detailed balance with unit sticking on r2SCAN+rVV10//rev-vdW-DF2 predicts that adsorbed CH3NH2 on Al/Ru-terminated RuAl(110) (remark: the same calculation in rev-vdW-DF2 missed its lab check on binding energies; the slab's lower magnetic state isn't used) has a log10 of the desorption rate constant in s⁻¹ (200 °C) of 3.1, a log10 of the desorption rate constant in s⁻¹ (300 °C) of 5.4 and a log10 of the desorption rate constant in s⁻¹ (400 °C) of 7.0.
detailed balance with unit sticking on optB88-vdW//rev-vdW-DF2 gives Al(CH2CHCH2)(CH3)2 adsorbed on Al-terminated Ni2Al3(10-11) (remark: the same calculation in rev-vdW-DF2 missed its lab check on binding energies) a log10 of the desorption rate constant in s⁻¹ (200 °C) of -5.2, a log10 of the desorption rate constant in s⁻¹ (300 °C) of -1.0 and a log10 of the desorption rate constant in s⁻¹ (400 °C) of 1.9.
detailed balance with unit sticking on rev-vdW-DF2 gives Cu(dmap)2 adsorbed on Al/Cu-terminated θ-CuAl2(101) (dmap: 1-dimethylamino-2-propoxide) (remark: this method missed its lab check on binding energies; a bond is so stretched that an adsorbate may be little more than its pieces; some starts fell apart, so it may be short-lived) a log10 of the desorption rate constant in s⁻¹ (200 °C) of -24.9, a log10 of the desorption rate constant in s⁻¹ (300 °C) of -17.5 and a log10 of the desorption rate constant in s⁻¹ (400 °C) of -12.3.
detailed balance with unit sticking on rev-vdW-DF2 gives AlH2(N(CH3)2) adsorbed on Al/Cu-terminated η2-CuAl(001) (axes b < c < a) (remark: this method missed its lab check on binding energies) a log10 of the desorption rate constant in s⁻¹ (200 °C) of -8.4, a log10 of the desorption rate constant in s⁻¹ (300 °C) of -3.8 and a log10 of the desorption rate constant in s⁻¹ (400 °C) of -0.5.
detailed balance with unit sticking on r2SCAN+rVV10//rev-vdW-DF2 predicts that HBr adsorbed on Al-terminated D023-ZrAl3(110) (remark: the same calculation in rev-vdW-DF2 missed its lab check on binding energies) has a log10 of the desorption rate constant in s⁻¹ (200 °C) of 11.5, a log10 of the desorption rate constant in s⁻¹ (300 °C) of 11.9 and a log10 of the desorption rate constant in s⁻¹ (400 °C) of 12.2.
detailed balance with unit sticking on rev-vdW-DF2 predicts that cyclo[CH2CH2CH2CH2CH2] adsorbate on the Mo/Si-terminated (110) surface of the tetragonal polymorph of MoSi2 (remark: this method missed its lab check on binding energies) has a log10 of the desorption rate constant in s⁻¹ (200 °C) of 9.8, a log10 of the desorption rate constant in s⁻¹ (300 °C) of 10.8 and a log10 of the desorption rate constant in s⁻¹ (400 °C) of 11.5.
detailed balance with unit sticking on r2SCAN+rVV10//rev-vdW-DF2 predicts that AlFI2 surface species on a NiAl(100) slab with aluminum termination (remark: the same calculation in rev-vdW-DF2 missed its lab check on binding energies) has a log10 of the desorption rate constant in s⁻¹ (200 °C) of -15.7, a log10 of the desorption rate constant in s⁻¹ (300 °C) of -10.0 and a log10 of the desorption rate constant in s⁻¹ (400 °C) of -6.1.
detailed balance with unit sticking on optB88-vdW//rev-vdW-DF2 gives Co(acac)3 adsorbed on Co/Si-terminated CoSi2(110) (acac: acetylacetonate) (remark: the same calculation in rev-vdW-DF2 missed its lab check on binding energies) a log10 of the desorption rate constant in s⁻¹ (200 °C) of 1.4, a log10 of the desorption rate constant in s⁻¹ (300 °C) of 5.2 and a log10 of the desorption rate constant in s⁻¹ (400 °C) of 7.8.